DFT results

Task: estimate the r2SCAN+rVV10 result for the (100) surface plane of C10H8CoN8O2 (#2) (terminated by a half-occupied layer of O2H2 over a half-occupied layer of H, CNH2 (out of C2N2H2), a half-occupied layer of C, H, CN (out of C2N2H2), a half-occupied layer of H, H, a half-occupied layer of O2H2 and N).
Answer: filled surface states above valence top 0.18 eV and tensile surface stress averaged over directions -0.1 N/m

Task: estimate the r2SCAN+U result for the (110) surface plane of inverse spinel Fe2MgO4 (#74) (terminated by a half-occupied layer of Fe over MgFeO4).
Answer: filled surface states above valence top 0.23 eV, empty surface states below conduction bottom 0.72 eV and tensile surface stress averaged over directions 0.7 N/m

Task: estimate the r²SCAN result for the (11-20) surface plane of CuS7SnY3 (#173) (terminated by a half-occupied layer of Cu2Sn2S2 over YS2).
Answer: filled surface states above valence top 0.43 eV and tensile surface stress averaged over directions 0.0 N/m

Task: estimate the r²SCAN result for the (10-10) surface plane of alpha-hexacelsian (Al2BaO8Si2) (terminated by a half-occupied layer of BaO2 over AlSiO).
Answer: filled surface states above valence top 1.79 eV and tensile surface stress averaged over directions 1.4 N/m

Task: estimate the r²SCAN result for the (10-12) surface plane of GaLaO6Te (#163) (terminated by 2 O over 2 O and GaTe).
Answer: filled surface states above valence top 0.83 eV, empty surface states below conduction bottom 0.69 eV and tensile surface stress averaged over directions 1.2 N/m

Q: What does r²SCAN give for the (110) surface plane of Al2GeS (#122) (terminated by Al2GeS over Al2GeS)?
A: The filled surface states above valence top is 0.11 eV, the empty surface states below conduction bottom is 0.42 eV and the tensile surface stress averaged over directions is 0.8 N/m.

Task: estimate the r2SCAN+rVV10 result for the (100) surface plane of Cl6Cs2LiLu (#225) (terminated by a half-occupied layer of Cs2Cl2 over LiLuCl4).
Answer: filled surface states above valence top 0.17 eV and tensile surface stress averaged over directions 0.5 N/m

Task: estimate the r²SCAN result for the (100) surface plane of O3SiSr (#2) (terminated by O over O and Sr).
Answer: filled surface states above valence top 0.96 eV, empty surface states below conduction bottom 0.39 eV and tensile surface stress averaged over directions 0.8 N/m